Computed values

RPBE-D3//r2SCAN+rVV10 gives HexSH adsorbed on amorphous SiO2 with 4.1 OH per nm² (coverage 0.69 per nm², intact) (remark: the same calculation in r2SCAN+rVV10 missed its lab check; one small patch, and a learned potential made the glass; the surface is metastable, as it has a lower form) an adsorption energy (negative if bound) of -0.98 eV.